According to DFT (PBEsol), the (100) face of tetragonal AgCuIn₄ [No. 97] (10.2 Å thin film) (remark: doubtful) has a density of states N(E) averaged over approximately EF ± 0.2 eV of 0.453 states/eV per atom. According to DFT-LDA, the (100) surface of SrPdZnSi2 [I-4m2] (6.4 Å film) has a density of states N(E) averaged over approximately EF ± 0.2 eV of 0.418 states/eV per atom. According to DFT (PBEsol), the (001) surface of AuSn2 [I4/mmm] (12.9 Å film) has a density of states N(E) averaged over approximately EF ± 0.2 eV of 0.380 states/eV per atom. At the WC level, a slab model of the (101) surface of BaMn₂P₂ (with a thickness of about 7 Å) shows a density of states N(E) averaged over approximately EF ± 0.2 eV of 0.782 states/eV per atom, a spin polarization around the Fermi energy of -52.48 % and a largest local magnetic moment (spin contribution) of 2.734 μ_B. At the DFT-LDA level, cubic YPb₃ [No. 221] (remark: doubtful) shows a density of states N(E) averaged over approximately EF ± 0.2 eV of 0.574 states/eV per atom. At the DFT-LDA level, rhombohedral PbSnSe₂Te [No. 160] shows a density of states N(E) averaged over approximately EF ± 0.2 eV of 0.352 states/eV per atom. According to r2SCAN meta-GGA, CrB-type YGe [No. 63] has a density of states N(E) averaged over approximately EF ± 0.2 eV of 0.457 states/eV per atom and a ⟨vF⟩ of 4.967 10⁵ m/s. At the r2SCAN meta-GGA level, the (010) face of orthorhombic MoGeO₄ [No. 65] (13.4 Å thin film) (remark: not the ground state) shows a density of states N(E) averaged over approximately EF ± 0.2 eV of 0.235 states/eV per atom, a spin polarization around the Fermi energy of 78.09 % and a largest local magnetic moment (spin contribution) of 1.361 μ_B. At the r2SCAN meta-GGA level, the (100) face of orthorhombic TaVN₂ [No. 44] (7.1 Å thin film) shows a density of states N(E) averaged over approximately EF ± 0.2 eV of 0.591 states/eV per atom. At the DFT (PBEsol) level, the (0001) face of trigonal NiSi₂ [No. 164] (15.9 Å thin film) shows a density of states N(E) averaged over approximately EF ± 0.2 eV of 0.431 states/eV per atom. According to optB88-vdW, the (112̄0) face of rhombohedral HfNiSi₄ [No. 166] (3.7 Å thin film) has a density of states N(E) averaged over approximately EF ± 0.2 eV of 0.488 states/eV per atom. According to DFT (PBEsol), the (0001) face of rhombohedral Fe₂O₃ [No. 167] (8.8 Å thin film) has a density of states N(E) averaged over approximately EF ± 0.2 eV of 0.772 states/eV per atom and a spin polarization around the Fermi energy of -93.28 %. At the r2SCAN meta-GGA level, a (0001) film of Ni (about 10 Å thick, with Co for the outermost Ni) shows a density of states N(E) averaged over approximately EF ± 0.2 eV of 1.234 states/eV per atom, a spin polarization around the Fermi energy of -77.12 % and a largest local magnetic moment (spin contribution) of 1.957 μ_B. At the DFT-LDA level, the (100) face of monoclinic W₃Ge₂Si₄ [No. 12] (17.8 Å thin film) shows a density of states N(E) averaged over approximately EF ± 0.2 eV of 0.316 states/eV per atom. At the PW91 level, the (0001) face of 4H-Ag (16.7 Å thin film) shows a density of states N(E) averaged over approximately EF ± 0.2 eV of 0.293 states/eV per atom. According to DFT-LDA, the (010) face of orthorhombic ordered Mo₀.₅W₀.₅Si₂ [No. 65] (11.7 Å thin film) has a density of states N(E) averaged over approximately EF ± 0.2 eV of 0.403 states/eV per atom.